## a-SiO2 (4.1 OH/nm²), tricarbonyl(2,3-dimethylbutadiene)ruthenium adsorbed on a full inhibitor layer of acetic acid (bound by AcOH + OH* → C2H3O2* + H2O; 3.4 per nm²), less one molecule per cell,, 1.45 nm² periodic slab model
transition-state theory on optB88-vdW//r2SCAN+rVV10 results
remark: not checked against measurements; one patch of a glass that a learned potential made; the slab has a lower form; with estimated vibrations
Arrhenius parameter E_a of molecular desorption at 250 °C: 0.86 eV
decadic logarithm of the molecular desorption rate constant in s⁻¹ at 150 °C: 8.2
decadic logarithm of the molecular desorption rate constant in s⁻¹ at 250 °C: 10.2
decadic logarithm of the molecular desorption rate constant in s⁻¹ at 350 °C: 11.5

## amorphous Al2O3 with 7.2 OH per nm², dimethylbis(methylcyclopentadienyl)hafnium adsorbed, 2.22 nm² cell
transition-state theory on r2SCAN+rVV10 results
remark: not checked against measurements; includes a surface proton's move; one patch of a glass that a learned potential made; the slab has a lower form
Arrhenius parameter E_a of molecular desorption at 250 °C: 0.94 eV
log10 of the frequency factor for molecular desorption in s⁻¹ at 250 °C: 18.0
decadic logarithm of the molecular desorption rate constant in s⁻¹ at 150 °C: 6.7
decadic logarithm of the molecular desorption rate constant in s⁻¹ at 250 °C: 8.9
decadic logarithm of the molecular desorption rate constant in s⁻¹ at 350 °C: 10.3
decadic logarithm of the molecular desorption rate constant in s⁻¹ at 450 °C: 11.4

## bare (0001) face of ruthenium, MoO2Cl2 adsorbed on a full inhibitor layer of butylphosphonic acid (bound by BuPO3H2 → PC4H10O3* + ½ H2; 5.7 per nm²), 1.57 nm² periodic slab model
transition-state theory on rev-vdW-DF2//r2SCAN+rVV10 results
remark: not checked against measurements; the adsorbed precursor is ionized, so this holds only at about one per cell; the reference layer relaxed to a lower form; with estimated vibrations
Arrhenius parameter E_a of molecular desorption at 400 °C: 0.71 eV
decadic logarithm of the molecular desorption rate constant in s⁻¹ at 250 °C: 9.5
decadic logarithm of the molecular desorption rate constant in s⁻¹ at 400 °C: 11.1
decadic logarithm of the molecular desorption rate constant in s⁻¹ at 550 °C: 12.1

## β-Si3N4(0001) with 6.0 OH and 6.0 NH per nm², bis(cyclopentadienyl)dihydridomolybdenum adsorbed, 1.50 nm² cell
transition-state theory on optB88-vdW//r2SCAN+rVV10 results
remark: not checked against measurements; the slab has a lower form
Arrhenius parameter E_a of molecular desorption at 250 °C: 0.83 eV
decadic logarithm of the molecular desorption rate constant in s⁻¹ at 150 °C: 7.3
decadic logarithm of the molecular desorption rate constant in s⁻¹ at 250 °C: 9.2
decadic logarithm of the molecular desorption rate constant in s⁻¹ at 350 °C: 10.5
decadic logarithm of the molecular desorption rate constant in s⁻¹ at 450 °C: 11.4

## bare (110) face of molybdenum, MoCl5 adsorbed on a full inhibitor layer of bis(dimethylamino)dimethylsilane (bound by SiMe2(NMe2)2 → SiC6H17N2* + ½ H2; 2.0 per nm²), 1.54 nm² periodic slab model
transition-state theory on r2SCAN+rVV10 results
remark: not checked against measurements; the adsorbed precursor is ionized, so this holds only at about one per cell; with estimated vibrations
Arrhenius parameter E_a of molecular desorption at 400 °C: 2.64 eV
log10 of the frequency factor for molecular desorption in s⁻¹ at 400 °C: 16.8
decadic logarithm of the molecular desorption rate constant in s⁻¹ at 250 °C: -8.6
decadic logarithm of the molecular desorption rate constant in s⁻¹ at 400 °C: -2.9
decadic logarithm of the molecular desorption rate constant in s⁻¹ at 550 °C: 0.7

## bare (110) face of tungsten, (cyclopentadienyl)tris(dimethylamido)hafnium adsorbed on a full inhibitor layer of butanoic acid (bound by nPrCOOH → C4H7O* + O* + ½ H2; 4.0 per nm²), 1.48 nm² periodic slab model
transition-state theory on rev-vdW-DF2//r2SCAN+rVV10 results
remark: not checked against measurements; with estimated vibrations
Arrhenius parameter E_a of molecular desorption at 250 °C: 0.76 eV
decadic logarithm of the molecular desorption rate constant in s⁻¹ at 150 °C: 10.0
decadic logarithm of the molecular desorption rate constant in s⁻¹ at 250 °C: 11.8
decadic logarithm of the molecular desorption rate constant in s⁻¹ at 350 °C: 12.9

## Co native oxide surface model: wurtzite CoO(0001), 5.7 OH/nm², all bridging, aniline adsorbed, 1.40 nm² periodic slab model
transition-state theory on r2SCAN+rVV10 results
remark: not checked against measurements; includes a rearrangement of the surface
Arrhenius parameter E_a of molecular desorption at 250 °C: 1.38 eV
log10 of the frequency factor for molecular desorption in s⁻¹ at 250 °C: 18.0
decadic logarithm of the molecular desorption rate constant in s⁻¹ at 150 °C: 1.6
decadic logarithm of the molecular desorption rate constant in s⁻¹ at 250 °C: 4.8
decadic logarithm of the molecular desorption rate constant in s⁻¹ at 350 °C: 6.9
decadic logarithm of the molecular desorption rate constant in s⁻¹ at 450 °C: 8.4